First-principles data

At the transition-state theory with Eckart tunneling on ωB97M-V//ωB97X-D3(BJ) level, the gas-phase ligand-exchange reaction WO₂Cl₂ + SiF₄ → WO₂ClF + SiClF₃ (remark: not checked against measurements) shows a log10 of the rate constant in cm³ molecule⁻¹ s⁻¹ (100 °C, high-pressure limit) of -28.8, a log10 of the rate constant in cm³ molecule⁻¹ s⁻¹ (200 °C, high-pressure limit) of -25.8, a log10 of the rate constant in cm³ molecule⁻¹ s⁻¹ (300 °C, high-pressure limit) of -23.8 and a log10 of the rate constant in cm³ molecule⁻¹ s⁻¹ (400 °C, high-pressure limit) of -22.4.

At the rev-vdW-DF2 level, the band of the rock of CH3 bonded to Si (the highest in wavenumber of 3 such; 3 modes per cell) at the reacting site before the step O-SiMe3* + SiH2Cl2 → O-SiH2Cl* + SiMe3Cl (earlier: SiMe3(NMe2) binds at O-H and loses NMe2 as HNMe2) on alpha-cristobalite SiO₂ (101) surface carrying 4.9 × 10¹⁴ single silanols/cm² (in-plane cell area of 1.6 nm²) (remark: such values missed their lab check in r2SCAN+rVV10) shows a harmonic wavenumber (intensity-weighted mean) of 841 cm-1.

At the r²SCAN on r²SCAN+rVV10 geometries level, an O atom (in CO; bonded to C; one of 2 alike) of the adsorbed product of the step W(CO)5* → W(CO)4* + CO* (earlier: W(CO)6 dissociates at its bond to CO) on bare (0001)-oriented cobalt surface (coverage 1.19 × 10¹⁴ cm⁻²) (remark: the product may have lower forms) shows a Bader charge of O (ground state) of -1.08 e, a Bader charge of O (with the core hole, counting its charge) of -0.72 e, an adsorbate's gain of Bader electrons with the core hole (which overstates the charge transfer) of 0.97 and a range of the initial-state O 1s shifts over the like atoms (highest less lowest) of 0.15 eV.

According to LC-ωPBE, a near-interface Ge dangling bond with three O back-bonds at GeO₂/Ge(001) (3.7 Å into the amorphous GeO2 from interface 2, total charge 0, reaction: Ge• + HF → Ge-F + H) (remark: one path at one site in one model; the path isn't fully converged; not checked against measurements) has an energy of the transition state relative to the neutral dangling bond alone and HF in the gas of 1.47 eV.

At the r²SCAN+rVV10 level, a top Ba atom (originally bonded to 7 F) carrying 1 H (the surface has 1 F fewer) on BaF2(111) (1.48 nm² cell) shows a Bader charge of the Ba atom of 1.68 e, an outward displacement of the Ba atom of 0.00 Å, a length of the Ba atom's shortest bond to the surface of 2.63 Å and a number of the Ba atom's remaining bonds to the surface of 6.

At the DD-r²SCAN level, Ca_Hf–V_O in m-hafnia (O site with Hf coordination number 3 and average bond distance 2.08 Å, supercell moment 1 μB for charge +1, 0 μB for charge 0) (remark: one charge is never the lowest (negative U); from an extrapolated curve; such values missed their lab check) shows a relaxation energy (charge +1, from the geometry of charge 0) of 1.26 eV and a Huang Rhys factor (charge +1, from the geometry of charge 0) of 37.

According to optB88-vdW//rev-vdW-DF2, Ru(CO)₅* on Ru(0001) (remark: the same calculation in rev-vdW-DF2 missed its lab check; a ligand is bound by another atom than usual; some starts fell apart, so it may be short-lived) has an adsorption energy (negative if bound) of -4.32 eV and a formation energy (against Ru(s), CH4(g), H2O(g) and H2(g)) of 5.51 eV.

At the PBEsol ΔSCF on r²SCAN+rVV10 geometries level, a Cl atom (in Cl3MoO; bonded to Mo; one of 2 alike) of reacted MoOCl4 (split into Cl3MoO (on Ir and O) and Cl (on Ir)) on Ir(111) surface with a 1/4 ML (2×2) oxygen overlayer in fcc hollow sites (coverage 0.98 × 10¹⁴ cm⁻²) (remark: its lab check passed, but had no case like this; other products may be lower) shows a core-level Cl 2p3/2 binding energy (from the Fermi level, calibrated to one measured line) of 197.92 eV.

At the B3LYP-D4/C-PCM with 12 explicit outer waters level, [VO(C₃H₂O₄)(H₂O)₃](aq) (octahedral, doublet, ligand bound by 2 carboxyl O; ligand, in any protonation state: malonate) shows a mean bond length from V to the ligand's carboxyl O of 1.972 Å, a mean bond length from V to oxo of 1.599 Å, a mean bond length from V to water of 2.151 Å, a number of hydrogen bonds donated to the outer waters of 6 and a number of hydrogen bonds accepted from the outer waters of 6.

At the LAK on r²SCAN geometries level, an O atom (neighbours Ga at 1.81 Å (which has 4 O), Zn at 1.93 Å (4 O), Zn at 1.95 Å (4 O); 2.73 Å from the defect) at an O vacancy with one H 3.6 Å away (charge -1; as H on metal; the missing O was bonded to 1 Ga and 3 Zn; the metals nearest to the vacant site are Zn at 1.2 Å, Ga at 1.6 Å, Zn at 2.4 Å, Ga at 3.0 Å and Ga at 3.5 Å) in amorphous mixed oxide of indium, gallium and zinc in the atomic proportions 1:3:2 (remark: such values missed their lab check; a learned potential made the glass; metals trap two of the electrons, and in HSE06 such forms are almost never as stable as charge +1) shows a quadrupole coupling C_Q of ¹⁷O of 5.12 MHz and a field-gradient asymmetry η of 0.16.

At the r²SCAN-D4/SMD//B3LYP-D4 level, aqueous Zr-O scission with F⁻ as the etching species (Zr(OH)F₂-OZr(OH)₃ cluster for ZrO₂) (1 M etchant, 3 extra explicit solvent waters, competing path to the lowest found, bond from metal to incoming group forms first) (remark: this method missed its lab check; the metal has fewer neighbors than in many solids, so may react far more easily than its film; the metal may hold too few waters; ωB97M-V's barriers on metals are below measured ones; forms with a further bridge, which can be much lower, were left out) shows a Gibbs energy barrier at 25 °C (largest rise from the reactants or any minimum reached first) of 59.7 kJ/mol.

According to harmonic transition-state theory on rev-vdW-DF2, HCOOH* → COOH* + H* on acac-precovered Rh(111) (1.3 acac/nm²) (1.57 nm² cell, acac: acetylacetonate) (remark: this method missed its lab check on clean surfaces' barriers; any barrier to entering the layer is left out) has a log10 of the reaction probability per collision from the gas (300 °C, if the layer doesn't block it) of -0.7.

According to r²SCAN on HSE06 geometries, Taᵢ in corundum (aluminum oxide) (charge +1, spin 1, about S6 symmetry, nucleus: Ta with 6 O at 2.15 Å and 2 Al at 2.30 Å, part of the defect and with the most spin) (remark: transition-metal guests' couplings missed their lab check; the orbital term is left out, and may be large; the isotropic part lacks core polarization; in a test radical the isotropic part was over 25% off the all-electron value) has an axial ¹⁸¹Ta hyperfine coupling b (A∥ = a + 2b) of -13.7 MHz.

At the PBE0-D3(BJ)//ωB97X-D3(BJ) level, the gas-phase abstraction Rh(EtCp)(CO)2 + H → Rh(cyclo[C(CHCH3)CHCHCHCH])(CO)2 + H2 (remark: the same calculation in ωB97M-V missed its lab check on activation energies) shows an activation enthalpy at 298 K (from separated reactants, doublet path) of 7.6 kJ/mol.

According to r²SCAN, an O vacancy with added H and F near the interface of monoclinic HfO2(001) on amorphous SiO2 (interface 1, 0.2 Å deep in the monoclinic HfO₂) (remark: one site in one model; this method missed its lab check) has a O-H bond length (charge state +2) of 0.980 Å, a harmonic O-H stretch wavenumber (charge state +2) of 3451 cm-1, an anharmonic O-H stretch wavenumber (charge state +2) of 3193 cm-1, a harmonic O-D stretch wavenumber (charge state +2) of 2512 cm-1 and an anharmonic O-D stretch wavenumber (charge state +2) of 2377 cm-1.

According to r²SCAN+rVV10 with PBEsol's Born charges and ε∞, a (110)-stacked superlattice of perovskite-structured SrTiO₃ and CaTiO₃ (1 and 3 cation planes in turn, stress-free, space group Pcc2, pseudocubic axes a ≤ b, single domain at 0 K and fixed strain) (remark: this method missed its lab check; the cell is polar, so this may be a frozen ferroelectric's response; omits the quantum motion that keeps real SrTiO3 non-polar) has a mean static permittivity of 127, a static permittivity normal to the layers of 164, a static permittivity along a of 166, a static permittivity along b of 166 and a static permittivity along c of 49.6.

At the r²SCAN level, cubic SrTiO₃ (Pm-3m) with Hf/(Hf+Ti) = 12.5% (2.1×10²¹ cm⁻³) (periodic array of neutral dopants, at the undoped r2SCAN lattice, site symmetry m-3m) (remark: not checked against measurements; forms that distort the whole host were lower) shows a mean nearest-neighbor distance of Hf of 2.011 Å, a displacement of Hf from the lattice site of 0.00 Å and a mean nearest-neighbor distance of the replaced atom in the undoped host of 1.953 Å.

At the LAK on r²SCAN geometries level, an In atom (bonded to 5 O; to 6 O without the defect; 2.56 Å from the defect) at an O vacancy holding one H (charge +1; as H on metal; the missing O was bonded to 3 In and 1 Zn; nearest metals In at 2.1 Å, In at 2.2 Å, In at 2.6 Å, Zn at 3.3 Å and In at 3.4 Å) in amorphous InZnO_x (In/Zn = 5/1) (remark: such values missed their lab check, which had only other elements; a learned potential made the glass) shows a quadrupole coupling C_Q of ¹¹⁵In of -309 MHz.

At the PBE0-D3(BJ)/SMD//B3LYP-D4 with no outer waters level, the aqueous conversion of [La(C6H5O2)(H2O)8]²⁺ (tricapped trigonal prismatic, singlet, ligand bound by 1 phenolic O, protonated at phenolic O) to [La(C6H5O2)(H2O)7]²⁺ (square antiprismatic, singlet, ligand bound by 1 phenolic O, protonated at phenolic O) (balanced by liquid water; ligand, in any protonation state: catecholate) (remark: not checked against measurements) shows a standard Gibbs energy change at 25 °C of -8.0 kJ/mol.

At the optB88-vdW//rev-vdW-DF2 level, OH adsorbed on Si-terminated IrSi(011) (axes b < a < c) precovered with 15.3 Si per nm² (1.57 nm² cell) (remark: the same calculation in rev-vdW-DF2 missed its lab check on clean surfaces; the layer is metastable) shows a formation energy (against H2O(g) and H2(g)) of -1.47 eV and a change in adsorption energy from the clean surface (positive if weaker) of -0.17 eV.

At the r²SCAN+rVV10//rev-vdW-DF2 level, the bond-breaking step C₂H₅* → CH₃* + CH₂* on the Mo/Si-terminated (110) slab of tetragonal MoSi₂ (remark: the same calculation in rev-vdW-DF2 missed its lab check) shows an activation barrier from the adsorbed reactant of 1.55 eV.

According to r²SCAN + Kubo-Greenwood on PBEsol geometries, random substitution of molybdenum by zinc in Mo (molybdenum) (Im-3m) (3.0 defects per 100 lattice sites, static lattice, directionally averaged) has a residual resistivity of 18.7 μΩ cm and a residual resistivity per defect concentration of 6.2 μΩ cm per % of sites.

According to rev-vdW-DF2, the reaction SiH₃CH₃* → CH₃* + SiH₃* on Ni/Si-terminated NiSi(111) precovered with 0.6 iPr-dad per nm² (1.54 nm² cell, iPr-dad: 1,4-diisopropyl-1,4-diazabutadiene) (remark: this method missed its lab check on clean surfaces' barriers; an adsorbed state may be short-lived; a lower path, on which other bonds change too, may exist) has an activation barrier from the adsorbed reactant of 1.71 eV.

According to r²SCAN on HSE06 geometries, Fᵢ–Hᵢ in bixbyite indium(III) oxide (charge +1, spin 1/2, about C1 symmetry, nucleus: H with 1 O at 0.98 Å, part of the defect, 7.64 Å from the atom with the most spin) (remark: the defect's images may have set the spin's place) has an isotropic ¹H hyperfine coupling a of -0.06 MHz, an axial ¹H hyperfine coupling b (A∥ = a + 2b) of 0.40 MHz and a net spin on the atom (in its Voronoi cell) of 0.000 electrons.

At the ωB97M-V//ωB97X-D3(BJ) level, oxygen atom transfer between Mo(CH₂CHCHCH₂)₂ and N₂O to give MoO(CH₂CHCHCH₂)₂ and N₂ in the gas phase (remark: this method missed its lab check on activation energies; a far lower saddle may exist) shows an activation enthalpy at 298 K (from separated reactants, singlet path) of -6.8 kJ/mol.

At the ωB97X-D3(BJ) level, the post-reaction complex of the gas-phase protolysis RuF₅ + HI → RuF₄I + HF (S = 3/2) shows a H-F distance (bond that the reaction forms) of 0.94 Å and a H-F Mayer bond order (bond that the reaction forms) of 0.94.

According to PBE0-D3(BJ)//ωB97X-D3(BJ) (ωB97X-V for some structures), the gas-phase oxidative addition Ru(cymene) + HF → RuH(cymene)F (cymene: p-cymene) (remark: the same calculation in ωB97M-V missed its lab check on transition metals' reaction enthalpies) has a reaction enthalpy at 298 K of -168.7 kJ/mol.

At the rev-vdW-DF2 + harmonic transition-state theory level, inward diffusion of O at the Al/Ru-terminated RuAl(110) surface (the most weakly bound atom of an adsorbed layer of 5.3 O atoms/nm² (4 per cell), with the others left on the surface, from its most stable site up to 2.15 Å deep to that 2.15 to 4.3 Å deep) (remark: not checked against measurements) shows a log10 of the rate constant in s⁻¹ (200 °C) of -5.7, a log10 of the rate constant in s⁻¹ (300 °C) of -2.5 and a log10 of the rate constant in s⁻¹ (400 °C) of -0.2.

According to TASK on r²SCAN geometries, GaP (F-43m) at a substitutional C doping level of 7.7×10²⁰ cm⁻³ (P-site dopant fraction x = 3.12%) (periodic dopants in charge state q = 0, undoped lattice parameters from r2SCAN, w/o SOC) (remark: the same calculation in HSE06 missed its lab check) has an optical effective mass of the holes of 0.446 m_e and a unscreened plasma energy of 1.54 eV.

At the HSE06-D3(BJ)//r²SCAN+rVV10 level, the reaction Zn* + N2H4(g) → Zn(N2H4)* at a top Zn atom (originally bonded to 5 F) on ZnF₂ (110) surface (surface area of 1.65 nm² per cell) (remark: not checked against measurements) shows a reaction energy of the ligand's uptake of -2.11 eV.

At the r²SCAN+rVV10 level, a short-circuited Mo(110)/wurtzite Zn₀.₆₇Mg₀.₃₃O(0001)/Mo(110) capacitor (8 cation planes thick, ordered alloy with zigzag chains of the rarer cation, bcc Mo strained to fit the film, single domain, at the interface that the polarization points away from) (remark: not checked against measurements; the electrode is strained by up to 5.3%; an interface reacted) shows a distance from the film's outermost cations to the electrode's first plane of 2.59 Å, a buckling of the electrode's first plane of 0.44 Å, a Bader charge of the nearer half of the electrode of 5.52 e/nm², a mean Bader charge of the film's outermost O of -1.29 e and a greatest height of the film's O beyond its outermost cations of 1.24 Å.

At the optB88-vdW//rev-vdW-DF2 level, the surface reaction SiH₄_ad → SiH₃_ad + H_ad on Si-terminated WSi₂(112) (tetragonal phase) in the presence of 18.5 coadsorbed W per nm² (in-plane cell area 1.24 nm²) (remark: the same calculation in rev-vdW-DF2 missed its lab check on clean surfaces' barriers; an adsorbed state may be short-lived; it may split as it lands; the surface itself rearranges; the layer rearranges into a higher form than its reference, and a lower one may exist; the layer is metastable; only an estimate, as no saddle converged) shows an activation barrier from the adsorbed reactant of 0.41 eV.